Simulation summary

SrGe3 in Pm-3m was studied in r2SCAN, from the optical spectrum, where its plasma energy of the free electrons equals 4.83 eV.
Within r2SCAN meta-GGA, RbInSi2S6 in #140 is found to have an energy of formation of -0.92 eV per atom.
Ba2ZnMoO6 in #225 (temperature: 300, carriers: holes, doping: 19) was studied in r2SCAN meta-GGA, where its share of polar phonons in the pure crystal's scattering of holes at 300 K equals 89 %, its rate at which polar phonons scatter holes in the pure crystal at 300 K equals 85.1 per ps, its holes' deformation potential equals 2.2 eV, its electronic permittivity, as AMSET was given it equals 4.9, its static permittivity, as AMSET was given it equals 38.6 and its polar phonon's effective energy equals 60 meV.
SnS in Pnma was studied in a calculation of effective masses (r2SCAN on HSE06+D3's structure, without spin-orbit coupling), where its distance from the holes' edge to the other spin's equals 0.00 eV.
Within HSE06 hybrid DFT, AgAsSe2 in R-3m is found to have a net moment of 0.00 μB per atom.
Within r2SCAN+D4, CdSb4Se7 in #164 is found to have a calculated Kane energy of the transition across the least direct gap of 0.51 eV and a calculated height of the onset of absorption above the band gap of 0.45 eV.
Within r2SCAN+rVV10, CsNaPtP2 in #63 is found to have a net moment of 0.00 μB per atom.
Within r2SCAN meta-GGA, Ac4Ge3 in #220 is found to have a shear modulus of 25 GPa and a Young's modulus of 64 GPa.
NaSr2IO6 in #14 was studied in HSE06 hybrid DFT, where its calculated band gap equals 4.73 eV.
Tl2ZnSe2S2 in C2 was studied in optB86b-vdW, where its energy of formation equals -0.29 eV per atom.
Ba3Pd2Bi2S in #166 was studied in r2SCAN meta-GGA, where its spin polarisation of the current, negative for the minority spin equals 0.0 %, its lowest plasma frequency of any direction equals 0.07 eV, its highest plasma frequency of any direction equals 4.19 eV, its resistivity times mean free path equals 27.6 10⁻¹⁶ Ω m², its resistivity times mean free path, along the best axis equals 18.4 10⁻¹⁶ Ω m² and its root-mean-square Fermi velocity equals 5.32 10⁵ m/s.
HfZr2N3 in R-3m was studied in r2SCAN meta-GGA, where its energy of formation equals -1.93 eV per atom.
LiCd2SbI2 in #119 was studied in r2SCAN+rVV10, where its volume equals 35.2 Å³ per atom.
Within r2SCAN meta-GGA, AgHg2AsBr2 in #4 is found to have a hole mass in the heaviest direction of 14.36 mₑ, a holes' distance to the next band at their edge of 0.08 eV, an electrons' least distance to the next band, among the states near their edge of 1.35 eV, a holes' least distance to the next band, among the states near their edge of 0.00 eV, a distance from the electrons' edge to the other spin's of 0.00 eV and a distance from the holes' edge to the other spin's of 0.00 eV.
Within r2SCAN+rVV10, BaCuP in #187 is found to have a volume of 22.9 Å³ per atom.
Within r2SCAN meta-GGA, Li2CuSiP in #38 is found to have a volume of 15.8 Å³ per atom.
Within linear response in PBEsol, Mo2ReTc in #131 is found to have an electron-phonon coupling λ of 1.37.
Ag2I3Br4 in R-3m was studied in vdW-DF3-opt2, where its density equals 5.15 g/cm³, its energy above competing phases equals 22 meV/atom and its states at Fermi level equals 0.59 per eV per atom.
Within PBE, for the best-conducting or the mean polarisation, HfTa3N6 in #12 (wavelength: 633, thickness: 10) is found to have an energy of the lowest plasmon for the best-conducting or the mean polarisation of 1.31 eV.
SrSn in Cmcm was studied in r2SCAN+rVV10, where its spin polarisation of the current, negative for the minority spin equals 0.0 %, its root-mean-square Fermi velocity equals 4.93 10⁵ m/s, its lowest plasma frequency of any direction equals 1.77 eV, its resistivity times mean free path equals 38.9 10⁻¹⁶ Ω m², its resistivity times mean free path, along the best axis equals 26.8 10⁻¹⁶ Ω m² and its resistivity times mean free path, along the worst axis equals 71.3 10⁻¹⁶ Ω m².
Zr3ON2 in P-3m1 was studied in r2SCAN meta-GGA, where its volume equals 12.1 Å³ per atom.
Mg3Ga4Se4S5 in #164 was studied in r2SCAN+rVV10, where its net moment equals 0.00 μB per atom.
Within r2SCAN with independent particles and HSE06's gap, HgZnGeS4 in #82 is found to have an electronic permittivity by independent particles of 5.86, a Abbe number of 10.5, a spread of the onset of absorption between polarisations of 0.06 eV, a limiting solar efficiency of a film 500 nm thick of 6.6 % and an absorption coefficient at 589 nm of 0.00 per μm.
Ruddlesden-Popper Ba2ZrS4 was studied in HSE06, on the structure from r2SCAN+rVV10, of the electrons alone, at long wavelengths, where its refractive index in HSE06 equals 2.453 and its birefringence in HSE06 equals 0.102.